Calculated properties

When melilite-type Sr$_{2}$MgGe$_{2}$O$_{7}$ (-0.5% uniaxial strain along [001]) is calculated with r2SCAN meta-GGA, the electron effective mass is 0.42 m_e.